DFT results

an N dangling bond (backed by two Si and one Ga) with added H near the interface of Si3N4 on the polar faces of Al0.25Ga0.75N (1.3 Å into the amorphous Si3N4 from interface 1, the metal face, (0001), of Al0.25Ga0.75N against Si3N4) was studied in HISS (remark: one site in one model; a lower structure may be missing; not checked against measurements), where its H binding energy relative to the gas-phase atom (positive when bound, E$_{F}$ midway between the VBM and CBM of Al$_{0.25}$Ga$_{0.75}$N) equals 3.94 eV and its energy released on binding a free H atom with the Fermi level at the bottom of the Al$_{0.25}$Ga$_{0.75}$N conduction band equals 1.64 eV. the reaction Si2H6* → SiH3SiH2* + H* on Si-terminated NbSi2(10-12) precovered with 13.7 Si per nm² (1.53 nm² cell) was studied in harmonic transition-state theory on optB88-vdW//rev-vdW-DF2 (remark: the same calculation in rev-vdW-DF2 missed its lab check on clean surfaces' barriers; the layer has a lower arrangement that the search missed), where its log10 of the rate constant of the forward reaction in s⁻¹ at 200 °C equals 4.2, its log10 of the rate constant of the forward reaction in s⁻¹ at 300 °C equals 5.5, its log10 of the rate constant of the forward reaction in s⁻¹ at 400 °C equals 6.4, its log10(k$_{rev}$/s⁻¹) at 300 °C, per site at unit coverages equals -2.3 and its log10 γ at 300 °C, γ = reaction probability per gas-surface collision equals -5.1. [Ge(C$_{6}$H$_{4}$O$_{2}$)(OH)$_{3}$]⁻ + C$_{6}$H$_{6}$O$_{2}$ = [Ge(C$_{6}$H$_{4}$O$_{2}$)$_{2}$(OH)(H$_{2}$O)]⁻ + H$_{2}$O (aqueous) (ligand, in any protonation state: catecholate) was studied in r2SCAN-D4/SMD//B3LYP-D4 with no outer waters (remark: not checked against measurements, and ωB97M-V/SMD's mean absolute error on binding constants is 9.3 log units), where its logarithmic equilibrium constant log K at 25 °C equals 2.0. Within r2SCAN meta-GGA, interstitial O in amorphous In-Ga oxide (In:Ga = 1:1) (at a site where it rests at charge 0 as a peroxide ion, with O bonded to Ga at 1.94 Å, In at 2.27 Å, and O bonded to Ga at 1.89 Å, Ga at 2.07 Å) (remark: a learned potential made the glass; not checked against measurements, and a related check on crystals missed; the RPA puts such levels lower in energy; one site in one model) is found to have a transition level ε(0/2−) measured down from the CBM of 0.49 eV. A surface O atom (bonded to H and Ta, and to Ti of the adsorbate; 1.1 Å below the adsorbate-free surface's top heavy atom) beside the adsorbed product of the step O-Ti(NMe2)3* + H2O → O-Ti(NMe2)2(OH)* + HNMe2 (earlier: Ti(NMe2)4 binds at O-H and loses NMe2 as HNMe2) on amorphous Ta$_{2}$O$_{5}$ surface at a coverage of 4.7 OH per nm² (surface concentration Γ = 0.79 nm⁻²) was studied in r2SCAN+rVV10 (remark: one small patch, and a learned potential made the glass; the surface is metastable, as it has a lower form; the product may have lower forms), where its r(O-H) equals 0.97 angstrom, its r(O-Ta) equals 2.08 angstrom and its surface–adsorbate O–Ti bond length equals 2.08 angstrom. Ni replacing Si (Ni$_\text{Si}$) in sinoite (Si$_{2}$N$_{2}$O) (charge 0, spin 2, about C1 symmetry, nucleus: Si with 1 O at 1.61 Å and 3 N at 1.71 to 1.76 Å, 3.1 Å from the atom with the most spin) was studied in r2SCAN on HSE06 geometries, where its atomic spin population (Voronoi partitioning) equals 0.004 electrons. the reaction CH$_{3}$CH* + O* → CH$_{2}$CH* + OH* on the Ir(100) surface was studied in harmonic transition-state theory on optB88-vdW//rev-vdW-DF2 (remark: the same calculation in rev-vdW-DF2 missed its lab check on barriers), where its log10 of the forward reaction rate per site in s⁻¹ at unit coverages and 200 °C equals 4.3, its log10 of the forward reaction rate per site in s⁻¹ at unit coverages and 300 °C equals 5.7, its log10 of the forward reaction rate per site in s⁻¹ at unit coverages and 400 °C equals 6.7 and its log10(k$_{rev}$/s⁻¹) at 300 °C, per site at unit coverages equals 2.4. The ligand transfer F* + SiI(CH3)3 → I* + SiF(CH3)3, which hands I to the added Al atom (originally bonded to 5 F) on α-AlF3(01-12) with one added AlF3 unit (1.92 nm² cell) was studied in transition-state theory on ωB97M-V//r2SCAN+rVV10 (remark: r2SCAN+rVV10 missed its lab check on barriers; a higher saddle may lie on the way; a lower path may exist; the barrier may be largely the molecule's release from another site; the products lie above the transition state), where its log10 of the rate coefficient in s⁻¹ for crossing the activation barrier from the adsorbed state, 150 °C equals -7.5, its log10 of the rate coefficient in s⁻¹ for crossing the activation barrier from the adsorbed state, 250 °C equals -3.6 and its log10 of the rate coefficient in s⁻¹ for crossing the activation barrier from the adsorbed state, 350 °C equals -0.9.